Os3O6Br5Cl (space group Fmm2, orthorhombic), +1% uniaxial deformation along [100]
functional: rev-vdW-DF2
calculated band gap: 0.00 eV

Pd4AuCuSn4 (space group Pm, monoclinic), +3.6% uniaxial deformation along [010]
functional: r²SCAN
density of states within about 0.2 eV of the Fermi level: 0.330 states/eV per atom
uniaxial stress, positive in tension: 3.501 GPa